Calculated properties

Formula & Symmetry & System & Method & Remark & net spin moment [μB per atom] \\
\hline
CoPt4Ni4 & #139 & - & r²SCAN & - & 0.76 \\
PdNi4(110) surface & #87 & 12.0-Å-thick slab & HSE & - & 0.77 \\
K2CuO2(100) surface & #139 & 7.7-Å-thick slab & r²SCAN & - & 0.20 \\
Ca2CrNbO6(010) surface & #14 & 8.2-Å-thick slab & HSE & not the ground state & 0.30 \\
Mg3FeO4 & #221 & - & mBEEF & - & 0.50 \\
NpPd2Ge2 & I4/mmm & (100) surface, 4.1 Å film & r²SCAN & - & 0.83 \\
Fe5Ni(010) surface & #12 & 3.6-Å-thick slab & PBEsol+SOC & not the ground state & 2.40 \\
Ti3MoCo2 & - & (101) film, about 9 Å thick ({310} on the underlying cubic axes), with Rh for the outermost Co & HSE & - & 0.25 \\
V2MnRu3 & #123 & - & HSE & not the ground state & 0.86 \\
Mn2Fe4Ni(11-20) surface & #166 & 4.8-Å-thick slab & r²SCAN & - & 2.89 \\
Co2Pt3Ni & #164 & - & r2SCAN+rVV10 & - & 0.95 \\
Ni3Fe(100) surface & #129 & 6.1-Å-thick slab & HSE & - & 1.41 \\
Hf2CrN3 & Immm & (001) surface, 9.2 Å film & GGA-PBEsol & - & 0.48 \\
SbVO4(001) surface & #14 & 10.3-Å-thick slab & HSE & not the ground state & 0.17 \\
CoNi2(0001) surface & #164 & 12.0-Å-thick slab & rVV10 & - & 0.99 \\
Co5Cu(11-20) surface & #187 & 6.2-Å-thick slab & HSE & doubtful: the run may have ended in a false, metastable or unconverged electronic or spin state & 1.62 \\
CoPt2Ni & - & (100)-oriented film, ~9 Å thick ({110} of the parent tetragonal lattice), outermost Pt replaced by Ru & GGA-PBEsol & - & 1.02 \\
Zr2TaFe(110) surface & #99 & 4.4-Å-thick slab & GGA-PBEsol & - & 0.00 \\
Co2Pd2Ni & I4mm & (110) surface, 5.5 Å film & HSEsol & - & 1.12 \\
Sr2Cu2CoO2Se2(100) surface & #139 & 5.8-Å-thick slab & HSE & doubtful: the run may have ended in a false, metastable or unconverged electronic or spin state & 0.26 \\
Hf3RhCo2(101) surface & #123 & 11.9-Å-thick slab & GGA-PBEsol & - & 0.07 \\
CsGdTe4 & P4/nbm & (100) surface, 6.8 Å film & HISS & - & 1.17 \\
HfMoSn2Se8 & #12 & - & rVV10 & not the ground state & 0.10 \\
MnSnSe4 & #12 & ultrathin sheet, 2L & v2-sregTM & - & 0.49 \\